Computed values

DFT-PBEsol predicts that AsSeTh (P4/nmm) has a density of 9.14 g/cm³ and a states at Fermi level of 0.42 per eV per atom. DFT-r2SCAN predicts that C₂MoTi (P6₃/mmc) has a density of 6.91 g/cm³, a cohesive energy of 7.01 eV/atom and a states at Fermi level of 0.081 per eV per atom. DFT-PBEsol predicts that PtCd (P4/mmm) has a resistivity at 300 K of 3.5 μΩ cm. r²SCAN+D4 gives BiSiBr5 (P21/m) a volume of 37.0 Å³ per atom. r²SCAN+rVV10 gives LaNaSe₂ (R3̄m) a density of 4.74 g/cm³, an energy above competing phases of -44 meV/atom and a cohesive energy of 4.70 eV/atom. an independent-particle absorption spectrum (r²SCAN+rVV10, shifted to HSE06's gap) predicts that ClGe₂SbTe₃ (R3m) has a limiting solar efficiency of a film 100 nm thick of 28.1 %, a birefringence at 589 nm of 1.901, a refractive index at 589 nm of 5.35 and a theoretical height of the onset of absorption above the band gap of 0.05 eV. r²SCAN+D4 gives BrO₅ScZr₂ (Pmmn) (nonmagnetic calculation) a density of 5.34 g/cm³. DFT-PBEsol gives CeO₄Th (P4/mmm) (temperature: 300) a share of the heat-carrying phonons' scattering that is by four-phonon collisions at 300 K by the Boltzmann equation in PBEsol of 4 % and a free path beyond which half of the heat is carried at 300 K by the Boltzmann equation in PBEsol of 18.1 nm. r²SCAN+U predicts that CrLi₂O₃ (Fddd) has a density of 3.78 g/cm³ and an energy above competing phases of 17 meV/atom. DFT-r2SCAN gives Li4Ga2Si2O9 (P1) a volume of 10.8 Å³ per atom. r²SCAN+rVV10 gives BiPd (P6₃/mmc) a net moment of 0.00 μB per atom. r²SCAN+rVV10 gives Na11Si6As5Te22 (C2) a density of 4.55 g/cm³, an energy above competing phases of 40 meV/atom and a cohesive energy of 3.01 eV/atom.